When an antiparallel bilayer of GaSe-type AlSe sliding from AbbA BaaB to AbbA CbbC stacking (stacking listed bottom to top, anions in uppercase) is calculated with rev-vdW-DF2 (remark: not checked against measurements), the fixed lattice constant (a = a_monolayer) is 3.755 Å.

We ran LAK on r2SCAN geometries on an O atom (bonded to 1 In, 1 Ga and 1 Zn; 3.51 Å from the defect) at an O vacancy (charge +2; the missing O was bonded to 2 In and 1 Ga; nearest metals In at 2.5 Å, Ga at 2.6 Å, In at 2.6 Å, In at 3.2 Å and In at 3.5 Å) in amorphous In-Ga-Zn-O (In:Ga:Zn = 4:1:1) (remark: such values missed their lab check; a learned potential made the glass) and found that its electric quadrupole coupling constant C_Q of the O-17 nucleus is 4.32 MHz.

We ran DFT (PBEsol) on vacancy-assisted diffusion of substitutional Ga on Co sites in alpha-Co (path: the lowest for long-range travel) and found that its migration energy is 1.14 eV.

When the reaction cyclo[C(CH2)CCHCHCH]* → cyclo[C(CH)CCHCHCH]* + H* on Si-terminated PtSi(011) (axes b < a < c) precovered with 15.8 Si per nm² (supercell area of 1.58 nm²) is calculated with optB88-vdW//rev-vdW-DF2 (remark: the same calculation in rev-vdW-DF2 missed its lab check on clean surfaces' barriers; the surface itself rearranges; the layer rearranges into a lower form than its reference; an adsorbed state may be short-lived; the layer rearranges into a higher form than its reference, and a lower one may exist; the search may have missed a lower arrangement of the layer), the transition-state energy relative to the separately adsorbed products is 1.07 eV.

We ran r2SCAN on r2SCAN+rVV10 geometries on the adsorbed product of the step H2O → OH* + H* (H2O dissociates at a bond to H) on adsorbate-free W(110) (at a coverage of 0.88/nm²) (remark: the product may have lower forms) and found that its electron work function (EWF) with adsorbate is 4.41 eV.

We ran DFT (r2SCAN) on a Ga atom (bonded to 4 O and 1 H; to 4 O without the defect; 1.79 Å from the defect) at interstitial H (charge -1; as H on metal; nearest metals Zn at 1.6 Å, Ga at 1.8 Å, In at 3.1 Å, In at 3.3 Å and In at 3.3 Å) in amorphous In-Ga-Zn-O (In:Ga:Zn = 3:1:1) (remark: not checked against measurements; a learned potential made the glass; usually not the lowest form at this charge; without the cell's charged background, about 0.2 eV higher per unit of positive charge; with the core hole its sign may differ) and found that its initial-state contribution to the Ga 1s binding energy shift from the average over Ga atoms in the defect-free film is 0.05 eV and its initial-state Ga 1s core-level binding energy shift relative to the same atom in the defect-free structure is 0.08 eV.

When N diffusion toward the bulk at the Cu(110) surface (N coverage 1.8 atoms/nm², from the most stable surface site to the most stable subsurface site up to 2.15 Å deep) is calculated with BEEF-vdW + harmonic transition-state theory on rescaled rev-vdW-DF2 geometries and vibrations (remark: the same calculation in rev-vdW-DF2 missed its lab check), the log₁₀(k/s⁻¹) at 200 °C is 6.7, the log₁₀(k/s⁻¹) at 300 °C is 7.8 and the log₁₀(k/s⁻¹) at 400 °C is 8.5.

We ran DFT (r2SCAN) on a single aluminum vacancy near the interface of fully strained Al0.5Ga0.5N on (0001)-oriented GaN (3.5 Å from interface 2 into the Al0.5Ga0.5N facing the N-polar (000-1) face of GaN, bonded to 4 N) (remark: one site in one model; one charge is only metastable; a broken-symmetry spin state; the same calculation in HSE06 missed its lab check) and found that its thermodynamic charge transition level ε(+1/0) referenced to the GaN valence band maximum is -0.12 eV.

We ran CCSD(T) with measured sublimation enthalpies and rev-vdW-DF2's formation energy of the solid on the reaction Ti(N(CH3)2)3Cp(g) + 2 SiH3CH3(g) → TiSi2(s) + CpH(g) + HN(CH3)2(g) + 2 CH3NCH2(g) + 2 H2(g) + 2 CH4(g) and found that its ΔrH(298 K) is 1.91 eV.

We ran DFT (r2SCAN) on an H atom (neighbours Zn at 1.74 Å (which has 4 O), Zn at 1.76 Å (4 O); nearest O at 2.64 and 2.65 Å) at an O vacancy with one H 2.3 Å away (charge -1; as H on metal; the missing O was bonded to 2 Ga and 1 Zn; the metals nearest to the vacant site are Ga at 1.6 Å, Ga at 1.8 Å, Zn at 2.5 Å, Zn at 2.9 Å and Zn at 3.3 Å) in Ga-Zn-O in the amorphous phase (Ga:Zn at. ratio 1:5) (remark: such values missed their lab check, which had only other elements; a learned potential made the glass; metals trap two of the electrons, and in HSE06 such forms are almost never as stable as charge +1) and found that its C_Q(²H) is 0.061 MHz and its EFG asymmetry parameter η is 0.08.

We ran r2SCAN with a full core hole on an O atom (of a hydroxyl; neighbours In at 2.18 Å (which has 5 O), In at 2.26 Å (6 O), In at 2.26 Å (6 O); H at 1.032 Å; 1.03 Å from the defect) at interstitial H (charge +1; as a hydroxyl; nearest metals In at 2.4 Å, Zn at 2.5 Å, In at 2.6 Å, In at 2.7 Å and In at 3.0 Å) in amorphous In-Ga-Zn oxide (In:Ga:Zn = 5:1:6) (1 eV broadening, energy scale calibrated to ZnO's measured peak) (remark: not checked against measurements; a learned potential made the glass) and found that its oxygen K-edge photoabsorption cross section at peak 1 of 4 is 0.58 Mb, its oxygen K-edge photoabsorption cross section at peak 2 of 4 is 0.64 Mb, its maximum cross-section of the 3rd of 4 peaks in the O K-edge absorption spectrum is 1.19 Mb and its O K-edge XAS peak cross-section (peak 4 of 4) is 0.40 Mb.

When rhodium interstitial in amorphous Zn2SiO4 (q = +1 e, averaged over the simulation cells) is calculated with r2SCAN+rVV10 on r2SCAN geometries (remark: not checked against measurements; a learned potential made the glass; a lower path may be missing), the ΔE‡ for 10 Å migration from the lowest-energy site is 2.55 eV.